With WC, we obtain for monoclinic MgHg$_2$S$_3$ in Cc a computed min. direct gap of 0.746 eV.

With PBEsol+D3(BJ), we obtain for trigonal RbMgInBr$_6$ in P312 (with the lattice vectors of RbCdInBr$_6$) (remark: doubtful: it relaxed to a cell whose proportions differ from the given one's by over 8%) a computed min. direct gap of 2.801 eV.

Calculations on Zn2SiO4 in I-42m with DFT (LDA) yield a computed min. direct gap of 3.157 eV. Experimentally, Zn2SiO4 (willemite, R-3) has a band gap of 5.4 eV.

Calculations on orthorhombic YAl$_2$GaN$_4$ in Pmm2 with DFT-HSE06 yield a computed min. direct gap of 3.636 eV.

Calculations on Ca6ZrSe8 in Fm-3m (-0.75% biaxial strain in the (001) plane) with DFT-HSE06 yield a computed min. direct gap of 2.542 eV, a strain energy per atom of 1.063 meV per atom and a ⟨σ$_∥$⟩ (tension positive) of -0.845 GPa.

Calculations on CaSbO2Cl in P21/m (-2% biaxial strain in the (001) plane) with DFT-HSE06 yield a computed min. direct gap of 4.933 eV.

Calculations on tetragonal ordered Sc$_{0.5}$Ga$_{0.5}$N in P4/nmm with DFT (LDA) yield a computed min. direct gap of 0.256 eV.

Calculations on rhombohedral magnesium telluride (MgTe) in R$\bar{3}$m (biaxial ε$_∥$ = -0.5%, (0001) plane) with DD-r2SCANH yield a computed min. direct gap of 3.685 eV. Measurements on unstrained MgTe (zincblende, F-43m) find a band gap of 3.4 eV (direct, low temperature).

With LC-ωPBE, we obtain for tetragonal Ga$_4$GeSb$_2$Te in I$\bar{4}$2m a computed min. direct gap of 4.875 eV.

Calculations on trigonal Ge$_2$As$_2$Te$_5$ in P$\bar{3}$m1 (biaxial ε$_∥$ = -0.8%, (10$\bar{1}$0) plane) with DFT-HSE06 yield a computed min. direct gap of 0.551 eV.

Calculations on triclinic In$_2$AlGaB$_2$N$_6$ in P1 (under an applied pressure of 3 GPa) with DFT-HSE06 yield a computed min. direct gap of 3.245 eV.

With TASK, we obtain for Al3PAsSb in Cm (at 1 GPa) a computed min. direct gap of 1.671 eV.

With DFT-PBEsol, we obtain for rhombohedral ordered SrS$_{0.5}$Se$_{0.5}$ in R$\bar{3}$m a computed min. direct gap of 2.618 eV.

With DFT-HSE06, we obtain for cubic LiScC in F$\bar{4}$3m (+2% strain along [111], no Poisson relaxation) a computed min. direct gap of 1.693 eV.

With DFT-HSE06, we obtain for trigonal Pb$_3$Sn$_3$S$_4$Se$_2$ in P3m1 (+2% [0001] uniaxial strain) a computed min. direct gap of 0.556 eV.

Calculations on wurtzite beryllium oxide (+1.2% [1$\bar{1}$00] uniaxial strain) with DFT-HSE06 yield a computed min. direct gap of 9.430 eV. Experimentally, unstrained BeO (wurtzite, P63mc) has a band gap of 10.59 eV.